{"formula": "BaRhPb", "sg": "C2/m", "xc": "r2SCAN+rVV10", "shear modulus [GPa]": 21, "Young's modulus [GPa]": 53}
{"formula": "AlB", "sg": "No. 166", "xc": "DFT (r2SCAN)", "root-mean-square Fermi velocity [10⁵ m/s]": 14.68, "plasma frequency along a [eV]": 9.90, "plasma frequency along b [eV]": 9.90, "plasma frequency along c [eV]": 9.59}
{"formula": "CuMg2InS4", "sg": "Pmn21", "xc": "r2SCAN+rVV10", "density [g/cm³]": 3.39, "energy above competing phases [meV/atom]": 44, "cohesive energy [eV/atom]": 3.96}
{"formula": "Zn2GaO2N", "sg": "No. 36", "xc": "r2SCANh", "computed least direct gap [eV]": 2.19, "density [g/cm³]": 5.89, "energy above competing phases [meV/atom]": 5}